We ran PBEsol+D3 on a 2D sheet of Sn₃ZnO₄ (I4mm) (thickness of 2 layers) (remark: doubtful) and found that its E_vac − E_CBM is 3.39 eV.

When CdHgSSe (R3m) is calculated with DFT-r2SCAN, the cell volume per atom is 27.5 Å3/atom.

When a Ge-for-B substitution in BAlSb₂ (R3m) (1 of 7 replaced) is calculated with r2SCAN+SOC (remark: doubtful: it includes the strain energy of another functional's geometry), the substitution energy E_sub is -0.76 eV.

We ran DFT (LDA) on a Ge-for-Ga substitution in calcite-type GaBO₃ (1 of 8 replaced) and found that its total spin moment ms of the cell is 0.947 μB and its highest spin magnetic moment among all atomic sites is 0.323 μB.

We ran DFT-PBE on the (11-20) facet of AlCo (P-6m2) (thickness t = 4.1 Å) and found that its vacuum work function is 3.87 eV.

We ran PET-MAD-S 1.6+D3(BJ) (machine-learned potential) on the (100) facet of GaAl₂P₃ (I-4m2) (thickness t = 7.7 Å) and found that its surface formation energy is 1.12 J/m2.

We ran DFT-PBE on K₂AuBi (Cmcm) and found that its cell volume per atom is 36.9 Å3/atom.

We ran DFT-r2SCAN on a sheet of SnPt2S2Te2Se2 and found that its mean distance to the closest neighbouring atom is 2.509 Å, its separation of the outermost nuclei along the surface normal is 3.248 Å, its unit cell dimension a is 6.519 Å, its b-axis length is 11.32 Å, its average nearest-neighbor distance around Se (CN = 3) is 2.592 Å and its average nearest-neighbor distance around Te (CN = 3) is 2.748 Å.

When the (110) facet of rutile SnO₂ (thickness t = 6.8 Å) is calculated with MACE-MPA-0+D3(BJ) (machine-learned potential), the surface formation energy is 1.25 J/m2.

We ran DFT-HSE06 on the (11-20) facet of WC-type ZrS (thickness t = 8.6 Å) and found that its vacuum work function is 3.37 eV.

We ran DFT-PBEsol on alpha-cristobalite-like CO₂ and found that its unit cell dimension a is 4.029 Å and its unit-cell edge length c is 5.582 Å.

When the (010) facet of Ge₂NPO (Cc) (thickness t = 12.4 Å) is calculated with DFT-PBEsol, the valence band maximum below the vacuum level is 5.70 eV.

When a neutral Se antisite on the Sn site in TiSnSe₄ (P3m1) (24-site supercell, all Δμ = 0 relative to the elemental phases) is calculated with PBE+D3(BJ), the formation enthalpy is 1.38 eV.

We ran RPBE on the (10-10) facet of HfNi₂Sb (P6₃/mmc) (thickness t = 11.0 Å) and found that its DOS within ~0.2 eV of EF is 0.650 states/eV per atom.

We ran HSE06@PBE on a 2D sheet of InS and found that its valence band maximum below the vacuum level is 6.93 eV.

When 3R-MoS2 (R3m) is calculated with DFT-PBE (remark: doubtful: it includes the strain energy of another functional's geometry), the enthalpy of formation is -0.87 eV/atom. In the lab, MoS2 (hexagonal, P63/mmc) shows a formation enthalpy of -275.7 kJ/mol, or -0.9525 eV/atom (298 K).

We ran HSE06@PBE on the (100) facet of MgCd₂S₃ (Pmn2₁) (thickness t = 4.1 Å) and found that its E_vac − E_CBM is 3.42 eV.

When a neutral Si antisite on the W site (next to 2 Ge and 8 Si) in W₄Ge₃Si₅ (Amm2) (24-site supercell, all Δμ = 0 relative to the elemental phases) is calculated with rev-vdW-DF2, the formation enthalpy is 4.20 eV.

When the (11-20) facet of NaCrSe₂ (R-3m) (thickness t = 7.6 Å) is calculated with revPBE, the E_vac − E_CBM is 3.99 eV.

We ran DFT-r2SCAN on Hg₂ZnTe₃ (Imm2) (remark: doubtful: the gap is so narrow that the bands may be inverted) and found that its harmonic average of the effective mass of holes over crystal directions is 0.057 mₑ.

When Tl₂VCS (P-6m2) is calculated with DFT (LDA), the magnetic moment per atom is 0.15 μB/atom.

When L12 TiNi3 (Pm-3m) is calculated with PET-OMat-S (machine-learned potential), the enthalpy of formation is -0.47 eV/atom. In the lab, TiNi3 (DO24, P63/mmc) shows a formation enthalpy of -140 kJ/mol.

We ran DFT-PBE on the (110) facet of alpha-MoSi₂ (I4/mmm) (thickness t = 11.3 Å) (remark: doubtful: it includes the strain energy of another functional's geometry) and found that its surface formation energy is 2.16 J/m2.

When the (110) facet of thortveitite-type In₂Ge₂O₇ (C2/m) (thickness t = 16.0 Å) is calculated with DFT-PBE, the E_vac − E_CBM is 5.88 eV.